| compound | space group | system | method | remark | result |
|---|---|---|---|---|---|
| BaSrHf2O6 | P4/mmm, #123 | +3% biaxial strain in the (110) plane | PET-OMAD-S (machine-learned potential) | - | energy relative to the unstrained structure 23.68 meV/atom; mean in-plane normal stress in the tension-positive convention 8.610 GPa |
| TaNbC | P-3m1, #164 | +1.5% biaxial strain in the (11-20) plane, other dimensions held | PET-OMat-S (machine-learned potential) | - | energy relative to the unstrained structure 10.45 meV/atom; mean in-plane normal stress in the tension-positive convention 7.514 GPa |
| La3FeAl2O9 | P4/mmm | +1.6% biaxial strain in the (001) plane | PET-OMat-S (machine-learned potential) | - | energy relative to the unstrained structure 4.773 meV/atom; mean in-plane normal stress in the tension-positive convention 3.654 GPa |
| zinc-blende BP | F-43m | -4.5% uniaxial strain along [111], other dimensions held | GGA-PBEsol | - | energy relative to the unstrained structure 32.93 meV/atom; uniaxial stress (tension positive) -20.92 GPa |
| Cd2TiSnO6 | R3, #146 | +2% biaxial strain in the (0001) plane, other dimensions held | PET-OMAD-S (machine-learned potential) | - | energy relative to the unstrained structure 11.83 meV/atom; mean in-plane normal stress in the tension-positive convention 7.291 GPa |
| In2PAs | R3m, #160 | +2% uniaxial strain along [11-20] | GGA-PBEsol | - | energy relative to the unstrained structure 2.505 meV/atom; uniaxial stress (tension positive) 1.516 GPa |
| Au4AgIn2Sn | Pmm2, #25 | -2.25% uniaxial strain along [100] | PET-OMAD-S (machine-learned potential) | - | energy relative to the unstrained structure 0.845 meV/atom; uniaxial stress (tension positive) -0.618 GPa |
| C54 TiGe2 | Fddd, #70 | -2.25% biaxial strain in the (001) plane, other dimensions held | PET-OMat-S (machine-learned potential) | - | energy relative to the unstrained structure 12.29 meV/atom; mean in-plane normal stress in the tension-positive convention -5.715 GPa |
| BaSrHfTiO6 | Cm, #8 | +2% uniaxial strain along [001] | GGA-PBE | doubtful: the reference from which the result counts may be unsound | energy relative to the unstrained structure 3.429 meV/atom |
| Fe4GeSi3 | R3, #146 | +2% biaxial strain in the (0001) plane | MACE-MPA-0 (machine-learned potential) | - | energy relative to the unstrained structure 9.898 meV/atom; mean in-plane normal stress in the tension-positive convention 6.723 GPa |
| CaPtCdSn | Amm2, #38 | -1.5% biaxial strain in the (010) plane | GGA-PBEsol | - | energy relative to the unstrained structure 4.137 meV/atom; mean in-plane normal stress in the tension-positive convention -1.944 GPa |
| Pb2SSe | P4/mmm, #123 | +2.4% biaxial strain in the (001) plane | GGA-PBEsol | - | energy relative to the unstrained structure 13.05 meV/atom; mean in-plane normal stress in the tension-positive convention 3.126 GPa |